First-principles data

[DFT-r2SCAN] Mo1 N3 W2 (P1), neutral tungsten vacancy defect (Vac_W) (site 3 of 3), 36-atom simulation cell: mean outward NN displacement Δr around the defect = 0.079 Å, max. displacement of host atoms = 0.124 Å
[DFT-r2SCAN] Pd2 Sr1 Zr1 (P4/mmm), neutral strontium vacancy defect (Vac_Sr), 32-atom simulation cell: mean outward NN displacement Δr around the defect = -0.090 Å, max. displacement of host atoms = 0.472 Å
[DFT-r2SCAN] Mg3Sc3Rh2 (P-62m), neutral Sc-on-Mg antisite, 24-atom cell: mean outward NN displacement Δr around the defect = 0.013 Å, max. displacement of host atoms = 0.105 Å
[DFT-r2SCAN] As1 Cu1 Mg1 (Pnma), neutral magnesium vacancy defect (Vac_Mg) (9-fold site), 48-atom simulation cell: mean outward NN displacement Δr around the defect = -0.033 Å, max. displacement of host atoms = 0.151 Å
[DFT-HSE06] Mg2Zn3S3Te2 (R3m), neutral Zn-on-Te antisite (next to 4 Zn), 30-atom cell: mean outward NN displacement Δr around the defect = 0.016 Å, max. displacement of host atoms = 0.470 Å
[DFT-PBEsol] Fe1 Mn7 (Fm-3m), neutral iron on the manganese site (Fe_Mn) (next to 12 Mn), 32-atom simulation cell: mean outward NN displacement Δr around the defect = -0.007 Å, max. displacement of host atoms = 0.007 Å
[DFT-PBEsol] Al1 Ga2 N1 P2 (Cm), neutral phosphorus vacancy defect (Vac_P) (site 3 of 4), 36-atom simulation cell: mean outward NN displacement Δr around the defect = -0.515 Å, max. displacement of host atoms = 1.477 Å
[DFT-r2SCAN] As4 Bi1 La5 (R-3m), neutral lanthanum vacancy defect (Vac_La) (site 2 of 3), 40-atom simulation cell: mean outward NN displacement Δr around the defect = -0.008 Å, max. displacement of host atoms = 0.137 Å
[DFT-r2SCAN] Ge1 Ta1 Y1 (I4/mmm), neutral germanium on the tantalum site (Ge_Ta), 30-atom simulation cell: mean outward NN displacement Δr around the defect = -0.018 Å, max. displacement of host atoms = 0.166 Å
[DFT-r2SCAN] Pd1 Sb1 Sr1 (I41md), neutral strontium vacancy defect (Vac_Sr), 30-atom simulation cell: mean outward NN displacement Δr around the defect = -0.010 Å, max. displacement of host atoms = 0.077 Å
[DFT-r2SCAN] MgCdIn4O8 (R3m), neutral Mg-on-In antisite (6-fold site), 28-atom cell: mean outward NN displacement Δr around the defect = -0.041 Å, max. displacement of host atoms = 0.088 Å
[DFT-r2SCAN] Bi1 H1 Sr1 Zn1 (P3m1), neutral hydrogen vacancy defect (Vac_H), 36-atom simulation cell: mean outward NN displacement Δr around the defect = -0.210 Å, max. displacement of host atoms = 0.210 Å
[DFT-r2SCAN] famatinite-type InGa3P4 (I-42m), neutral In vacancy, 32-atom cell: mean outward NN displacement Δr around the defect = -0.012 Å, max. displacement of host atoms = 0.087 Å
[DFT-r2SCAN] ordered LiBa0.5Sr0.5Sb (P-3m1), neutral strontium on the barium site (Sr_Ba), 24-atom simulation cell: mean outward NN displacement Δr around the defect = -0.051 Å, max. displacement of host atoms = 0.072 Å
[DFT-r2SCAN] In1 O4 P1 (I41/amd), neutral oxygen vacancy defect (Vac_O), 36-atom simulation cell: mean outward NN displacement Δr around the defect = -0.181 Å, max. displacement of host atoms = 0.209 Å
[DFT-r2SCAN] As6 Ga4 In3 P1 (P1), neutral gallium on the indium site (Ga_In) (next to 3 As and 1 P), 28-atom simulation cell: mean outward NN displacement Δr around the defect = -0.138 Å, max. displacement of host atoms = 0.147 Å
[DFT-r2SCAN] Cu1 Hf4 Zn3 (P4/mmm), neutral hafnium on the zinc site (Hf_Zn) (site 2 of 2), 32-atom simulation cell: mean outward NN displacement Δr around the defect = 0.048 Å, max. displacement of host atoms = 0.198 Å
[DFT-r2SCAN] Cr1 Nb2 Pt9 (P4/mmm), neutral chromium on the platinum site (Cr_Pt) (site 2 of 4), 24-atom simulation cell: mean outward NN displacement Δr around the defect = -0.009 Å, max. displacement of host atoms = 0.059 Å
[DFT-r2SCAN] Rb2TeO4 (I4/mmm), neutral O vacancy (next to 1 Te), 35-atom cell: mean outward NN displacement Δr around the defect = 0.036 Å, max. displacement of host atoms = 0.090 Å
[DFT-r2SCAN] Co2 Ga1 Y2 (P4/mbm), neutral gallium vacancy defect (Vac_Ga), 30-atom simulation cell: mean outward NN displacement Δr around the defect = 0.327 Å, max. displacement of host atoms = 0.344 Å
[DFT-r2SCAN] Ti1 Zn6 Zr5 (Cmmm), neutral zinc vacancy defect (Vac_Zn) (next to 1 Ti, 6 Zn and 7 Zr), 36-atom simulation cell (remark: doubtful: the result may have an error that comes from the set-up or the analysis): mean outward NN displacement Δr around the defect = -0.040 Å
[DFT-r2SCAN] popovite (Cu5As2O10), neutral copper on the arsenic site (Cu_As), 34-atom simulation cell: mean outward NN displacement Δr around the defect = 0.165 Å, max. displacement of host atoms = 0.379 Å
[DFT-r2SCAN] In1 Sn3 Ti12 (Pmmm), neutral tin vacancy defect (Vac_Sn) (site 1 of 2), 32-atom simulation cell: mean outward NN displacement Δr around the defect = -0.051 Å, max. displacement of host atoms = 0.093 Å
[HSE06+D3] ordered W0.25Mo0.75SSe (P-6m2), neutral selenium vacancy defect (Vac_Se) (next to 3 Mo), 36-atom simulation cell: mean outward NN displacement Δr around the defect = -0.035 Å, max. displacement of host atoms = 0.045 Å
[DFT-PBEsol] Co7 Cr1 (P-6m2), neutral cobalt vacancy defect (Vac_Co) (site 3 of 3), 24-atom simulation cell (remark: doubtful): mean outward NN displacement Δr around the defect = -0.022 Å, max. displacement of host atoms = 0.057 Å
[DFT-r2SCAN] Cs1 In5 S8 (C2/m), neutral sulfur vacancy defect (Vac_S) (site 3 of 4), 42-atom simulation cell: mean outward NN displacement Δr around the defect = -0.060 Å, max. displacement of host atoms = 0.917 Å
[DFT-r2SCAN] Sc4IrPt2Zn (R-3m), neutral Zn vacancy, 32-atom cell: mean outward NN displacement Δr around the defect = -0.025 Å, max. displacement of host atoms = 0.071 Å
[DFT-r2SCAN] Fr3K2AgSb2 (R-3m), neutral Sb-on-Ag antisite, 32-atom cell: mean outward NN displacement Δr around the defect = 0.299 Å, max. displacement of host atoms = 0.299 Å
[DFT-r2SCAN] Be1 Br3 Cs1 (C2/m), neutral beryllium vacancy defect (Vac_Be), 40-atom simulation cell: mean outward NN displacement Δr around the defect = -0.087 Å, max. displacement of host atoms = 0.678 Å
[DFT-r2SCAN] Ga2 Ra1 Se6 Si1 (P1), neutral gallium vacancy defect (Vac_Ga) (site 1 of 2), 30-atom simulation cell: mean outward NN displacement Δr around the defect = -0.220 Å, max. displacement of host atoms = 0.798 Å
[DFT-r2SCAN] Mg2Fe3P (R-3m), neutral Mg-on-Fe antisite, 24-atom cell (remark: not the ground state): mean outward NN displacement Δr around the defect = 0.078 Å, max. displacement of host atoms = 0.223 Å
[DFT-r2SCAN] ordered Cd0.125Hg0.375Zn0.5S (P3m1), neutral sulfur vacancy defect (Vac_S) (site 6 of 8), 48-atom simulation cell: mean outward NN displacement Δr around the defect = 0.050 Å, max. displacement of host atoms = 0.818 Å